Compound & Space group & Functional & Shear modulus [GPa] & Tensile modulus [GPa] & Poisson's ratio & Mass per unit volume [g/cm3] & K [GPa] & Universal elastic anisotropy index & experiment \\
\hline
Sm3SbO7 & Cmcm & r²SCAN & 89.0 & 226 & 0.27 & 7.36 & 164 & 0.06 & - \\
rhombohedral magnesium orthotellurate & R3 & r²SCAN & 87.7 & 220 & 0.26 & 4.65 & 151 & 0.14 & Mg3TeO6 (rhombohedral Mg3TeO6 type, R-3): density = 4.47 g/cm³ (X-ray density) \\
BaSrPd2As2 & P-3m1 & r²SCAN+rVV10 & 30.6 & 80.2 & 0.31 & 6.62 & 67.9 & 0.35 & - \\
rruffite (Ca₂Cu(AsO₄)₂·2H₂O) & - & r²SCAN & 39.6 & 101 & 0.28 & 3.74 & 73.7 & 0.26 & - \\